First-principles data

formula	symmetry	system	method	remark	result
NaC	Immm	-	LDA	-	energy relative to the I41/acd structure -1.620 meV/atom
Sn3InAu3	R-3	-	HSE06	-	density of states within about 0.4 eV of the Fermi level 0.364 states/eV per atom
InNa3Cl6	R3	-	PET-OMat-S (machine-learned potential)	-	volume 26.1 Å³ per atom
SrCs2ClI3	Immm	-	BEEF-vdW	-	volume 53.5 Å³ per atom
ordered In0.6Ga0.4N	I-4m2	-	r2SCAN	-	theoretical band gap 0.44 eV
Hf2ZrCo	Cmc21	-0.8% uniaxial strain along [100]	HSE06	-	density of states within about 0.2 eV of the Fermi level 0.766 states/eV per atom; energy relative to the unstrained cell 0.586 meV/atom; uniaxial stress, positive in tension -1.388 GPa
WMoV9	Cm	-	PBEsol	-	density of states within about 0.4 eV of the Fermi level 1.350 states/eV per atom
AgSrAs	P-6m2	-	HSE06	without LO-TO splitting	highest zone-center phonon frequency 178 cm⁻¹
BaCrPO6	P312	-	PBEsol	-	net magnetic moment 0.11 μB per atom
ZnPb4S4Te	I4/m	-	PBEsol	-	formation energy -0.44 eV per atom
Al5CoTi2	P4/mmm	at 1.5 gigapascals	EAM (force field)	-	volume 15.8 Å³ per atom
HfPbSiO5	C2/c	(100) plane strained biaxially by +1.5%, remaining dimensions unchanged	HSE06	-	mean electron effective mass 1.35 electron masses